Calculated properties

According to r2SCAN with HSE06 band edges, an O vacancy in titanite-type CaGe2O5 [#15] (Wyckoff position 4e at (0, 0.07, 0.25)) (remark: further charges may be stable) has a ZPL for capture of a valence-band hole (initial charge state 0) of 2.81 eV, a Franck–Condon shift for hole capture at charge 0 of 1.44 eV, a mean phonon energy ħω for hole capture at q = 0 of 50 meV, a lower bound on the Huang–Rhys factor S for hole capture in charge state 0 of 28.8, a classical barrier for nonradiative hole capture in charge state 0 of 0.33 eV and an E_em (radiative h⁺ capture, initial charge 0) of 1.37 eV.
At the r2SCAN with HSE06 band edges level, Cl at the O position in ZrGe2O6 [#15] (8f (0.13, 0.49, 0.95)) shows a ZPL for capture of a valence-band hole (initial charge state -1) of 3.83 eV, a Franck–Condon shift for hole capture at charge -1 of 1.25 eV, a mean phonon energy ħω for hole capture at q = -1 of 62 meV, a lower bound on the Huang–Rhys factor S for hole capture in charge state -1 of 20.0, a classical barrier for nonradiative hole capture in charge state -1 of 1.33 eV and an E_em (radiative h⁺ capture, initial charge -1) of 2.58 eV.
According to HSE, Mg on Ga's site in GaAl3O6 [P-1] (remark: further charges may be stable) has a ZPL position for electron capture by a center of charge 0 of 4.92 eV, a relaxation energy for electron capture in charge state 0 of 1.44 eV, an avg. phonon energy (e⁻ capture at q = 0) of 72 meV, a S (Huang–Rhys, lower bound) for e⁻ capture at q = 0 of 19.9, a configuration-coordinate crossing-point barrier for electron capture by the 0 charge state of 2.10 eV and a PL peak position for radiative electron capture by the 0 charge state of 3.48 eV.
According to r2SCAN with HSE06 band edges, Ga on Sn's site in α-PbO2-type SnO2 [Pbcn] (remark: further charges may be stable) has a ZPL position for electron capture by a center of charge 0 of 1.77 eV, a relaxation energy for electron capture in charge state 0 of 1.13 eV, an avg. phonon energy (e⁻ capture at q = 0) of 51 meV, a S (Huang–Rhys, lower bound) for e⁻ capture at q = 0 of 22.4 and a configuration-coordinate crossing-point barrier for electron capture by the 0 charge state of 0.09 eV.